rearranged form of bare monoclinic HfO2(001), recoil ejection of O from the surface, kick 25° from the outward normal at a random open azimuth to the O atom, which has 2 O-Hf bonds to the surface and is outermost, 1.06 nm² cell at 0 K, one trajectory after a recoil of 10.83 eV by r2SCAN molecular dynamics -> outward normal displacement of O at t = 5.72 fs 0.57 angstrom, outward normal displacement of O at t = 11.59 fs 1.04 angstrom, outward normal displacement of O at t = 20.64 fs 1.57 angstrom, outward normal displacement of O at t = 31.98 fs 2.07 angstrom, outward normal displacement of O at t = 45.75 fs 2.54 angstrom, outward normal displacement of O at t = 64.02 fs 3.04 angstrom
initially bare TiN(100), then modified (N replaced by O: 2.8 per nm²), recoil ejection of O from the surface, O atom 0.14 Å below the topmost atom, with 5 O-Ti bonds to the surface, 9.485 eV recoil along the outward surface normal, 0.71 nm² cell, 0 K, single trajectory by r2SCAN molecular dynamics -> outward normal displacement of O at t = 5.09 fs 0.54 angstrom, outward normal displacement of O at t = 10.43 fs 1.08 angstrom, outward normal displacement of O at t = 15.27 fs 1.52 angstrom, outward normal displacement of O at t = 21.95 fs 2.05 angstrom, outward normal displacement of O at t = 30.11 fs 2.58 angstrom, outward normal displacement of O at t = 38.32 fs 3.02 angstrom
rearranged form of bare β-Ga2O3(010), recoil ejection of O from the surface, 8.276 eV O recoil perpendicular to and away from the surface, outermost site, 2 O–Ga surface bonds, cell area 1.37 nm², 0 K, one run by r2SCAN molecular dynamics -> outward normal displacement of O at t = 73.04 fs 3.51 angstrom
bare α-MoO3(010), recoil ejection of O from the surface, one trajectory with 7.439 eV imparted along the outward normal to the topmost atom, O, held to the surface by 1 O-Mo bond, 1.29 nm² surface cell at 0 K by r2SCAN molecular dynamics -> outward normal displacement of O at t = 6.2 fs 0.53 angstrom, outward normal displacement of O at t = 14.95 fs 1.05 angstrom, outward normal displacement of O at t = 28.15 fs 1.57 angstrom, outward normal displacement of O at t = 45.93 fs 2.05 angstrom
bare α-Al2O3(0001), recoil ejection of O from the surface, O atom 0.14 Å below the topmost atom, with 3 O-Al bonds to the surface, 14.14 eV recoil along the outward surface normal, 1.37 nm² cell, 0 K, single trajectory by r2SCAN molecular dynamics -> outward normal displacement of O at t = 39.6 fs 3.55 angstrom, outward normal displacement of O at t = 47.93 fs 4.02 angstrom, outward normal displacement of O at t = 58.55 fs 4.54 angstrom, outward normal displacement of O at t = 69.98 fs 5.04 angstrom, outward normal displacement of O at t = 81.94 fs 5.53 angstrom
uncovered MgO(100) substrate, recoil ejection of O from the surface, kick 25° from the outward normal at a random open azimuth to the O atom, which has 5 O-Mg bonds to the surface and is outermost, 1.41 nm² cell at 0 K, one trajectory after a recoil of 13.17 eV by r2SCAN molecular dynamics -> outward normal displacement of O at t = 5.06 fs 0.57 angstrom, outward normal displacement of O at t = 9.69 fs 1.06 angstrom, outward normal displacement of O at t = 14.81 fs 1.55 angstrom, outward normal displacement of O at t = 20.61 fs 2.04 angstrom, outward normal displacement of O at t = 27.19 fs 2.52 angstrom, outward normal displacement of O at t = 35.82 fs 3.07 angstrom